Calculations on Mg3Au [P63/mmc, #194] (r2SCAN lattice parameters and atomic positions) with r2SCAN + Boltzmann transport with a constant relaxation time (remark: this method missed its lab check on Hall coefficients for a constant mean free path) yield a low-field ordinary Hall constant at 295 K for a field applied along the a direction (positive if hole-like) of 2.73 ×10⁻¹⁰ m³/C, an ordinary Hall coefficient R0 in the low-field limit (T = 295 K, H ∥ c, negative for electrons) of 2.12 ×10⁻¹⁰ m³/C and an ordinary ⟨RH⟩ (295 K, B → 0, orientation average) of 2.53 ×10⁻¹⁰ m³/C.
Calculations on an ordered monolayer of the phosphonic acid C10H6F17O3P (R-PO(OH)2 → RPO3H* + H*, R = 1H,1H,2H,2H-perfluorodecyl, H* on a surface anion) on (001) face of bare monoclinic WO3 (3.69 molecules/nm², 2 per cell) with BEEF-vdW on rev-vdW-DF2 geometries (remark: this kind of calculation missed its lab check; such changes were mostly too negative; protons moved, so the layer isn't quite the equation's product) yield a work function shift relative to the uncoated surface, from the vacuum potential step in the absence of band bending of -0.13 eV.
With r2SCAN+rVV10, we obtain for the band of the antisymmetric deformation of SiH3 bonded to Ge (2 modes per cell) at the reacting site after the step SiH4(g) → SiH3* + H* (at the two atoms of one dimer (bare Si and bare Ge)) on H/Si(001)-(2×1) (fully covered apart from the reacting sites) (in-plane cell area of 2.4 nm²) (remark: not checked against measurements; this method's intensities are noisy on Si and Ge, and weak ones by twofold or more; the product may have lower forms) an infrared intensity per cell for polarization perpendicular to the surface of 4.3 km/mol.
Calculations on gaseous Hf(NCO)4 (name: tetrakis(isocyanato)hafnium) with binary-encounter-Bethe (BEB) theory on Hartree-Fock orbitals with an ωB97M-V threshold (remark: not checked against measurements; Hartree-Fock's electronic state may differ from DFT's) yield a total electron ionization cross section at 12 eV of 0.183 Å², a total electron ionization cross section at 15 eV of 1.39 Å², a total electron ionization cross section at 20 eV of 4.10 Å², a total electron ionization cross section at 30 eV of 10.1 Å², a total electron ionization cross section at 50 eV of 16.0 Å² and a total electron ionization cross section at 70 eV of 18.1 Å².
Calculations on P on the Sc site at the coincidence interface between Al3Sc(111) and O-terminated α-quartz SiO2(0001) (area per solute 0.87 nm², supercell with 3:4 surface cells, rotation angle 30°, in-plane strains in SiO2 of 1.7% and 1.7%) with RPBE (remark: the same calculation in r2SCAN missed its lab check; an idealized interface, with no sites tried inside the SiO2; the partner has distorted; a lower structure may exist; the conductor would break within itself first; the fracture surfaces are metastable; the bare oxygen-rich face may have a lower form) yield a Rice-Wang embrittlement energy per solute atom, signed negative for embrittlers and positive for cohesion enhancers, solute ending up on the Al3Sc fracture surface of -0.12 eV.
Calculations on the aqueous reaction HF + Zr(OH)3(NHZr(OH)3) → Zr(OH)3(NH2) + ZrF(OH)3 (undissociated molecules at 1 mol/L in pure water, no explicit solvent) with LC-ωPBE-D3(BJ)/SMD//B3LYP-D4 (remark: checked against only a few measurements; the continuum hydrates HF too weakly) yield a reaction Gibbs energy ΔrG at 25 °C of -132.1 kJ mol⁻¹.
With transition-state theory on optB88-vdW//r2SCAN+rVV10, we obtain for the reaction OctPO3H2 → C8H18O3P* + H* (by C-H scission; OctPO3H2 = octylphosphonic acid) on clean Cu(111) (1.48 nm² surface unit cell, gas-phase pressure of 10 Pa) (remark: r2SCAN+rVV10 missed its lab check on sticking probabilities; assumes that the H is carried off; crowded by its periodic images; with estimated vibrations) a log10(net TOF / s⁻¹) at 150 °C, without competing reactions of -5.8, a log10(net TOF / s⁻¹) at 250 °C, without competing reactions of -2.4, a log10(net TOF / s⁻¹) at 350 °C, without competing reactions of -2.1 and a log10(net TOF / s⁻¹) at 450 °C, without competing reactions of -2.2.
With B2GP-PLYP-D3(BJ)//ωB97X-D3(BJ), we obtain for the gas-phase dissociative electron attachment e⁻ + Si(OMe)2(OEt) → Si(OMe)(OEt)⁻ + OCH3 (remark: not checked against measurements) a minimum energy thermochemically required for the reaction at 0 K of 3.13 eV.